Computed values

gas-phase reaction WOBr4 → WOBr3 + Br by a collision-limit estimate on ωB97M(2)//PBE0-D3(BJ) with Lindemann falloff (remark: not checked against measurements) → log10 of an upper bound on the rate constant in s⁻¹ (300 °C, in 100 Pa of N2) -2.6
the gas-phase reaction Al(CH3CH2CH2CH2)(CH3)2 → Al(C2H4)(CH3)2 + C2H5 by a collision-limit estimate on ωB97M(2)//PBE0-D3(BJ) with Lindemann falloff (remark: not checked against measurements) → log10 of an upper bound on the rate constant in s⁻¹ (300 °C, in 100 Pa of N2) -9.1